- reaction Ru(EtCp)2* → Ru(cyclo[C(CHCH3)CHCHCHCH])(EtCp)* + H* on Ru(0001) precovered with 1.3 (EtCp) per nm², periodic surface cell of 1.59 square nanometres: harmonic transition-state theory on r2SCAN+rVV10//rev-vdW-DF2 (remark: the same calculation in rev-vdW-DF2 missed its lab check on clean surfaces' barriers; may be too fast, as any rise to the separated fragments isn't counted) log10 of the forward rate coefficient in s⁻¹ at 200 °C 8.7, log10 of the forward rate coefficient in s⁻¹ at 300 °C 9.5, log10 of the forward rate coefficient in s⁻¹ at 400 °C 10.0
- HCOOH(ads) → HCOO(ads) + H(ads) on Mo(110) at an O precoverage of 6.2 nm⁻², periodic surface cell of 1.12 square nanometres: harmonic transition-state theory on rev-vdW-DF2 (remark: this method missed its lab check on clean surfaces' barriers; the layer rearranges into a higher form than its reference, and a lower one may exist; the barrier may be too high, as the path starts above the reactants' lowest state) log10 of the forward rate coefficient in s⁻¹ at 200 °C 10.1, log10 of the forward rate coefficient in s⁻¹ at 300 °C 10.9, log10 of the forward rate coefficient in s⁻¹ at 400 °C 11.5